| crystal | case | theory | remark | net spin on all the O atoms [electrons] | net spin on all the Pt atoms [electrons] | net spin on all the Zr atoms [electrons] |
|---|---|---|---|---|---|---|
| monoclinic zirconium(IV) oxide | substitutional Pt impurity at the Zr site, q = -1, S = 1/2, approximately C1 symmetry | PBEsol on HSE06 geometries | this charge is never the stable one | 0.35 | 0.58 | 0.07 |